Pd1 S2 Se1 Si1 (C2/m), substitutional Bi impurity at the Se site, 1 out of 6 by DFT-LDA → total spin moment m_s of the cell 0.981 μ_B, maximum atom-resolved spin moment 0.163 μ_B
Nb1 Ta2 W4 (Cm), neutral W vacancy (site 3 of 4), 28-atom cell, μ_i = μ_i(pure element) by r2SCAN+D3(BJ) → defect formation energy 4.35 eV
Cu1 Pt2 (P3m1), substitutional Ag impurity at the Pt site (site 1 of 4), 1 out of 24 by r2SCAN+D3(BJ)-ATM → near-Fermi-level density of states (DOS, window half-width ≈ 0.4 eV) 0.741 states/eV per atom
Cd4 Se2 Te5 Zn3 (R3m), neutral Zn vacancy (site 1 of 3), 42 atoms per supercell by HSE → calculated energy of the lowest unoccupied state relative to the highest occupied state 0.000 eV
As4 Ti4 Zr3 (Immm) by r²SCAN → near-Fermi-level density of states (DOS, window half-width ≈ 0.4 eV) 0.611 states/eV per atom
Hf2 S1 Se5 Ta1, freestanding sheet by r2SCAN+D3(BJ)+SOC → WF 4.93 eV
Ge2 La1 Mn1 Ti1(1 0 0) surface (I-4m2), 8.1 Å thin film by BEEF-vdW (remark: doubtful: it includes the strain energy of another functional's geometry) → surface energy σ 1.59 J m-2
Ta3Nb2Fe (Cmmm), neutral Ta-on-Nb antisite, 24-atom cell by HSE03 → near-Fermi-level density of states (DOS, window half-width ≈ 0.4 eV) 0.990 states/eV per atom, DOS spin polarization near E_F 2.66 %, maximum atom-resolved spin moment 2.861 μ_B
Ba1 In1 Pd1 (C2/m) by GGA-PBEsol → volume 27.8 A^3/atom
S8 Ti1 Zr3 (R-3m), freestanding sheet, 3-layer by r2SCAN+rVV10 → cleaving energy 0.29 J m-2
YAgSnPbS4 (P2/m) by BEEF-vdW → heat of formation -0.94 eV per atom
Bi1 I2 O2 Y1 (P4mm), neutral I vacancy (next to 1 Bi, 8 I, 4 O and 4 Y), 24 atoms per supercell by r2SCAN+D3(BJ) (remark: doubtful: the moment doesn't fit the electron count, so bands are partly filled on this k-mesh) → total spin moment m_s of the cell 0.778 μ_B, maximum atom-resolved spin moment 0.021 μ_B
Cl6 Mg2 Mn1 (C2/m), freestanding sheet, layer count 1 by HSE → CBM effective mass 1.24 m_0
MgLaGa2Al (I-4m2) by GGA-PBEsol → near-Fermi-level density of states (DOS, window half-width ≈ 0.2 eV) 0.487 states/eV per atom, Voigt–Reuss–Hill shear modulus 43.47 GPa, aggregate Young's modulus Y (VRH) 107.9 GPa, elastic constant C11 121.5 GPa, elastic constant C12 42.65 GPa, elastic constant C13 46.11 GPa
Cs3RbPt2Bi4 (Amm2) by GW (G0W0 from r2SCAN) → calculated VBM–CBM gap 0.87 eV
In4 Pd5 Zr1(1 0 1) surface (P4/mmm), 13.0 Å thin film by HSE12s → calculated VBM–CBM gap 0.00 eV